First-principles data

According to vdW-DF-cx, a (010)-oriented surface of monoclinic Sc₆Te₂Se (space group #12) (5.7 Å film) (remark: doubtful: it includes the strain energy of another functional's geometry) has a surface energy of 1.33 J/m2. At the DFT-r2SCAN level, a (100)-oriented surface of tetragonal FeRhPd (space group #129) (4.0 Å film) (remark: doubtful: it includes the strain energy of another functional's geometry) shows a surface energy of 2.05 J/m2. At the B3PW91 level, a neutral nitrogen vacancy (V_N) (site 1 of 8) in trigonal ordered In₀.₈₇₅Al₀.₁₂₅N (space group #156) (48-atom cell) (remark: doubtful) shows a net spin moment of the cell of 0.000 μB and a largest spin moment on one atom of 0.001 μB. According to DFT-PBEsol, a (10-10)-oriented surface of C14 NbMn₂ (4.1 Å film) has a work function of 4.20 eV.